First-principles data

| Crystal | Case | Functional | Remark | Atoms-in-molecules (AIM) Bader charge of Zr [e] | Σq_Bader over the ligands [e] | Distance the Zr atom is displaced outwards [Å] | Shortest surface bond of the Zr atom [Å] | N_b(Zr–surface), remaining |
|---|---|---|---|---|---|---|---|---|
| ZrO₂(-111) (monoclinic, fluorinated surface, 18.0 F/nm²) | top Zr atom (originally bonded to 6 F; already out on the surface, 6.4 Å from its lattice site) carrying 4 Cl (the surface has 4 F fewer), with surface reconstruction, 1.33 nm² surface cell | r²SCAN+rVV10 | a state may be metastable; the surface has many rebuilt forms, and lower ones may exist; the surface is metastable, as it has a lower form | 2.50 | -2.39 | 0.15 | 2.20 | 2 |